DFT-PBEsol predicts that Ag3Ni in P4/mmm, No. 123 (-1.5% uniaxial strain along [110], other dimensions held) (remark: doubtful) has a density of states within about 0.2 eV of the Fermi level of 0.547 states/eV per atom.